formula, space group, system, functional, remark, result
TiNbCN, P4/mmm, -, PBEsol, -, min. optical phonon freq. at Γ (imag. as negative) 236.4 1/cm
cubic gold, "Im-3m, No. 229", -, LDA (VWN), -, ⟨vF⟩ 14.18 10⁵ m/s
spinel titanium(IV) sulfide, -, pressure: 4 GPa, PBE, without LO-TO splitting, ω_max(Γ) 390 1/cm
Co4InFeO7, P63/mmc, -, r²SCAN, -, largest on-site spin moment 4.040 μB